DFT (r2SCAN) gives neutral V_Si (site 4 of 5) in trigonal ordered Sn0.375Si0.625 [P3m1, #156] (32-atom cell, Sn-rich) an energy of formation of -0.1 eV. DFT-PBEsol predicts that neutral V_In (site 3 of 3) in orthorhombic In5Al [Cmmm, #65] (36-atom cell, In-rich) (remark: doubtful) has an energy of formation of 0.2 eV. vdW-DF-cx gives a neutral Pd-on-Zr antisite in HfZr2Pd [P4/mmm] (32-atom cell, from the pure elements) (remark: doubtful: it includes the strain energy of another functional's geometry) an energy of formation of 0.0 eV. DFT (r2SCAN) predicts that a neutral Ca vacancy in CaPdNiAl5 [Imm2] (32-atom cell, from the pure elements) has an energy of formation of 3.6 eV. DFT (r2SCAN) predicts that a neutral Bi-on-Te antisite in La2BiSbTe2 [P-4m2] (24-atom cell, from the pure elements) has an energy of formation of 2.2 eV. DFT-PBEsol gives neutral V_N in cubic Cs2FeNiC6N6 [Fm-3m, #225] (32-atom cell, from the pure elements) an energy of formation of 4.6 eV. DFT-PBEsol gives neutral V_Ru (next to 8 Al, 1 Co and 5 Ru) in tetragonal Ru3CoNiAl5 [P4mm, #99] (40-atom cell, from the pure elements) an energy of formation of 1.4 eV. DFT-PBEsol predicts that neutral O_i in monoclinic YCuAl2 [C2/m, #12] (36-atom cell, from the pure elements) has an energy of formation of -3.6 eV. SevenNet-l3i5 (machine-learned potential) predicts that neutral V_Al in orthorhombic Al2BiSbO8 [Cmmm, #65] (24-atom cell, from the pure elements) has an energy of formation of 12.3 eV. hybrid DFT (HSE06) gives a neutral Zn vacancy in ZnNi2Se4 [I41/amd] (28-atom cell, from the pure elements) (remark: doubtful: it includes the strain energy of another functional's geometry) an energy of formation of 1.0 eV. r2SCAN+rVV10 gives a neutral F vacancy (next to 2 Mg) in Na2MgAlF7 [Imma] (44-atom cell, from the pure elements) an energy of formation of 7.1 eV. r2SCAN+D3(BJ) gives neutral V_Ta (site 3 of 3) in triclinic Hf3Ta3NbC7 [P1, #1] (28-atom cell, from the pure elements) an energy of formation of 6.3 eV. PET-OMat-S (machine-learned potential) gives neutral V_Co in tetragonal ScCo2In [P4/mmm, #123] (32-atom cell, from the pure elements) an energy of formation of 0.5 eV. DFT (r2SCAN) gives neutral Bi_Tl (site 1 of 2) in monoclinic YTl2BiS4 [P2/m, #10] (32-atom cell, from the pure elements) an energy of formation of 2.2 eV. DFT-PBEsol predicts that neutral V_Sb (site 2 of 6) in triclinic In4Al3AsSb6 [P1, #1] (28-atom cell, from the pure elements) has an energy of formation of 2.6 eV. BEEF-vdW gives neutral V_Ga in trigonal LaNi3GaB [P-31m, #162] (36-atom cell, from the pure elements) (remark: doubtful: it includes the strain energy of another functional's geometry) an energy of formation of 0.8 eV. DFT (r2SCAN) gives a neutral Nb vacancy in K3TiNb2O9 [P-3m1] (30-atom cell, from the pure elements) an energy of formation of 18.0 eV. hybrid DFT (HSE06) gives neutral La_Ca in rhombohedral CaLaAsSe [R3m, #160] (28-atom cell, from the pure elements) (remark: doubtful: it includes the strain energy of another functional's geometry) an energy of formation of -0.5 eV. DFT (r2SCAN) gives neutral V_Te (site 1 of 4) in monoclinic MgBeCd2Te4 [Cm, #8] (48-atom cell, from the pure elements) an energy of formation of 3.3 eV. vdW-DF-cx predicts that a neutral Se vacancy (site 1 of 4) in TaPt2S2Se4 [P3m1] (36-atom cell, from the pure elements) (remark: doubtful: it includes the strain energy of another functional's geometry) has an energy of formation of 2.0 eV. hybrid DFT (HSE06) predicts that neutral Ge_S in tetragonal Ni5GeS2 [I4/mmm, #139] (32-atom cell, from the pure elements) (remark: doubtful: it includes the strain energy of another functional's geometry) has an energy of formation of 1.2 eV. hybrid DFT (HSE06) gives a neutral S-on-Te antisite (site 5 of 5) in Cd2Hg4STe5 [P3m1] (36-atom cell, from the pure elements) (remark: doubtful: it includes the strain energy of another functional's geometry) an energy of formation of 0.3 eV. vdW-DF-cx gives neutral Fe_Se in rhombohedral Rb2FeSe2O6 [R-3m, #166] (44-atom cell, from the pure elements) (remark: doubtful: it includes the strain energy of another functional's geometry) an energy of formation of -1.5 eV. DFT (r2SCAN) gives neutral V_Al (site 3 of 3) in trigonal Ga3Al3P4As2 [P3m1, #156] (48-atom cell, from the pure elements) (remark: doubtful) an energy of formation of 4.2 eV. DFT-PBEsol predicts that neutral La_i in tetragonal LaZrGe [P4/nmm, #129] (24-atom cell, from the pure elements) has an energy of formation of 1.5 eV. DFT-PBEsol predicts that neutral V_In in tetragonal ordered In0.4Al0.6Sb [I-4m2, #119] (30-atom cell, from the pure elements) has an energy of formation of 2.5 eV. SevenNet-l3i5 (machine-learned potential) gives neutral H_i in trigonal Hf8Ga2C3N3 [P-3m1, #164] (48-atom cell, from the pure elements) an energy of formation of 0.2 eV. DFT-PBEsol gives neutral V_Mn (site 2 of 2) in hexagonal Mn4AuC2As [P-6m2, #187] (32-atom cell, from the pure elements) an energy of formation of 2.2 eV. BEEF-vdW gives neutral V_Sc in tetragonal Sc2CuGa2 [P4/mbm, #127] (30-atom cell, from the pure elements) (remark: doubtful: it includes the strain energy of another functional's geometry) an energy of formation of 2.8 eV. GAM predicts that a neutral Au vacancy (10-fold site) in Rb7Au5O2 [Immm] (28-atom cell, from the pure elements) (remark: doubtful: it includes the strain energy of another functional's geometry) has an energy of formation of 1.9 eV. r2SCAN+rVV10+SOC predicts that neutral Te_i in monoclinic Y6ZnTe3S2 [C2/m, #12] (36-atom cell, from the pure elements) (remark: doubtful: it includes the strain energy of another functional's geometry) has an energy of formation of 1.1 eV. PET-OMAD-S (machine-learned potential) gives neutral Nb_Ta in orthorhombic ordered TiTa0.5Nb0.5C2 [Pmmm, #47] (32-atom cell, from the pure elements) an energy of formation of 0.3 eV.